First-principles data

Compound, Space group, System, Functional, Remark, Result
CoNi3, C2/m, -, OFR2, -, calculated electronic band gap 0.0 eV
orthorhombic SrBa₂F₆, No. 71, -, r2SCAN+rVV10, -, cell volume per atom 18 A^3/atom
chalcopyrite TlAgSe₂, -, -, AM05, -, formation energy per atom -0.2 eV atom⁻¹
monoclinic Sn₇Ge₆Pb₃, No. 6, -, r2SCAN+rVV10, -, formation energy per atom 0.1 eV atom⁻¹
orthorhombic HgNa₂Br₄, No. 65, -, DFT (PBEsol), -, one-third of the trace of the high-frequency dielectric tensor 3.586; n∞ (orientational average) 1.894
tetragonal TaLiNaCsS₄, No. 82, -, AM05, -, calculated electronic band gap 2.5 eV
Hf3Ru2Cu, P4/mmm, -, HSE06 hybrid DFT, doubtful: it includes the strain energy of another functional's geometry, formation energy per atom -0.7 eV atom⁻¹
tetragonal Ga₂S₅, No. 87, -, HSE06 hybrid DFT, -, calculated electronic band gap 2.9 eV
CaSnO3, Cmcm, +2% uniaxial strain along [100], r2SCAN meta-GGA, without LO-TO splitting, highest optical phonon frequency at Γ 692 cm⁻¹
trigonal PSeCl, No. 156, -, rVV10, -, lowest zone-center optical phonon frequency (negative if imaginary) 97.89 cm⁻¹
Heusler TiCu2In, Fm-3m, -, DFT (PBEsol), without LO-TO splitting, highest optical phonon frequency at Γ 218 cm⁻¹
rhombohedral Cd₃Mg₂S₃Te₂, No. 160, +1.6% [112̄0] uniaxial strain, HSE06 hybrid DFT, -, a-axis length 4.294 Å; lattice parameter c 52.78 Å; D_calc 4.309 g/cm^3; mean NN distance 2.573 Å; min. S–1NN distance 2.447 Å; maximum first-shell bond length around sulfur 2.609 Å